Simulation summary

| compound | case | functional | remark | shortest bond length Zn-O [Å] | longest bond length Zn-O [Å] | bond length Zn-O (to the adsorbate) [Å] |
|---|---|---|---|---|---|---|
| hydroxyl-covered wurtzite-type ZnO(0001) bearing 5.6 bridge-bonded OH groups per square nanometer | surface Zn atom (bonded to 3 O, and to O of the adsorbate; 1.2 Å below the adsorbate-free surface's top heavy atom) beside reacted iPrOH (split into C3H7O (on Zn) and H (on O)), coverage = 0.92/nm2 | r²SCAN+rVV10 | the slab has an unscreened polarization field; other products may be lower | 1.99 | 2.02 | 1.96 |